Task: estimate the vdW-DF-C09 result for Ru5Ir [R32] (-3% uniaxial strain along [11-20]).
Answer: atomic volume 13.3 Å3/atom

Task: estimate the PBE result for As$_{2}$Bi$_{3}$GaIn$_{4}$ [#119].
Answer: mass per unit volume 6.317 g/cm³, average nearest-neighbor distance ⟨d$_{NN}$⟩ 2.788 angstrom, cell parameter a 4.580 angstrom, cell parameter along the c axis 32.72 angstrom and ⟨d$_{NN}$⟩ (Bi site, 4-fold coordination) 2.922 angstrom

Task: estimate the PET-OMat-S (machine-learned potential) result for Ge$_{6}$Hf$_{4}$Pt$_{7}$ [#229].
Answer: lowest optical-branch frequency at the BZ center (negative for an imaginary mode) -72.63 cm^-1

Task: estimate the MACE-MPA-0 (machine-learned potential) result for a sheet of GeS (in-plane ε$_{xx}$ = ε$_{yy}$ = -3%).
Answer: lowest optical-branch frequency at the BZ center (negative for an imaginary mode) 82.48 cm^-1

Task: estimate the PBE0@PBE result for CdMgTe$_{6}$Zn$_{4}$ [#5].
Answer: computed minimum direct energy gap 2.837 eV

Task: estimate the PBEsol result for SnSi5C6 [R3] (-1.6% biaxial strain in the (0001) plane).
Answer: average electron effective mass 0.38 mₑ

Experimentally, Pb0.5Sr0.5TiO3 (alloy) has an optical gap of 3.55 eV (film).
Task: estimate the PBE+U result for O$_{6}$PbSrTi$_{2}$ [#25] (under 4 GPa).
Answer: computed band gap 2.58 eV

Q: What does rev-vdW-DF2 give for NbScSe$_{2}$Te$_{2}$ [#187]?
A: The density of states N(E) averaged over approximately E$_{F}$ ± 0.2 eV is 1.006 states/eV per atom.